PBEsol run on trigonal Y₃P₂Bi (space group P3̄m1, no. 164) finished: E_f = -1.42 eV atom⁻¹
RPA@r2SCAN run on rhombohedral LaKSSe (space group R3m, no. 160) (remark: doubtful: it includes the strain energy of another functional's geometry) finished: E_f = -2.10 eV atom⁻¹